According to r²SCAN shifted to the HSE06 gap, triclinic Cu1 F6 Si1 [P-1] has a principal refractive index at 589 nm (58° from b) of 1.40, a principal refractive index at 589 nm (37° from b) of 1.44 and an index of refraction at 43° to the a-axis for a wavelength of 589 nm of 1.45.

At the r²SCAN+U level, triclinic F1 Mn1 O4 P1 [P-1] shows a Nv at 300 K of 2.1e+20 cm^-3, a VB1–VB2 splitting in the spin channel of the VBM of 0.02 eV and an energy distance to the opposite-spin VBM of 0.07 eV.

At the DFT (r2SCAN) level, orthorhombic Mg5 Zn6 [Cmmm] shows a density of states at the Fermi level of 0.25 per eV per atom.

According to r²SCAN+rVV10, tetragonal Au2 Cl8 Eu1 [I422] has a distance between the nearest gold and chlorine atoms of 2.33 angstrom and a distance between the nearest europium and chlorine atoms of 2.91 angstrom.

According to DFT (r2SCAN), orthorhombic Ag1 Au2 Sn3 [Pnma] has a n(Sn 5p) per atom summed over filled states of 2.6 and a normalized first moment of the occupied Sn 5p projected density of states about EF of -3.43 eV.

At the DFT (r2SCAN) level, hexagonal Al1 Au1 Nb1 [P-6m2] shows an avg. Bader charge (Nb) of 0.98 e, an avg. Bader charge (Au) of -2.20 e and an avg. Bader charge (Al) of 1.22 e.

At the r²SCAN shifted to the HSE06 gap level, CaLa2BiO6 [R3] shows an index of refraction at 589 nm for light polarized perpendicular to the c-axis of 2.33 and a n (E ∥ c, λ = 589 nm) of 2.15.

According to DFT (r2SCAN), tetragonal Al4 Ga3 Sr1 [P4/mmm] has a density of states at the Fermi level of 0.19 per eV per atom.

At the DFT (r2SCAN) level, tetragonal Au2 Ca5 Sn1 [I4/mcm] shows a bulk modulus B of 39 GPa.

At the DFT (r2SCAN) level, tetragonal Nb8 W1 [I4/mmm] shows a rigidity modulus of 26.3 GPa, an E of 75.4 GPa, a Poisson ratio of 0.43, a crystal density of 9.63 g/cm³, a bulk modulus (K) of 185 GPa and an AU of 3.5.

At the r²SCAN+rVV10 shifted to the HSE06 gap level, monoclinic Bi1 Cl6 Yb1 [C2] shows a threshold energy for direct absorption of 1 per micrometer of 2.87 eV, a computed energy difference ΔE (absorption onset minus band gap) of 0.00 eV, a threshold energy for direct absorption of 10 per micrometer of 2.87 eV, a direct optical absorption coefficient α at λ = 589 nm of 0.00 per μm and an ideal solar conversion efficiency of a 0.5 micron thick PV cell without phonon-assisted absorption of 4.5 %.

At the r²SCAN+rVV10 level, rhombohedral Br3 Cl3 K1 Ta1 [R3m] shows an E_form of -1.6 eV/atom.

According to DFT (r2SCAN), tetragonal Au1 Fe2 Hf3 [P4/mmm] has an abs(m_spin) on Fe (SOC) of 1.60 μ_B.

At the r²SCAN+U level, rhombohedral Mn1 O6 Pd1 Sr2 [R-3] shows a rigidity modulus of 66.8 GPa, an E of 177 GPa, a Poisson ratio of 0.32, a crystal density of 6.14 g/cm³, a bulk modulus (K) of 164 GPa and an AU of 0.48.

At the DFT (r2SCAN) level, monoclinic Na3 O6 Rh2 Tl1 [C2/m] shows an average electron effective mass of 0.55 m0.

At the DFT (r2SCAN) level, rhombohedral Cr1 Hf3 S6 [R-3] shows a mean atomic volume of 20 Å³ per atom.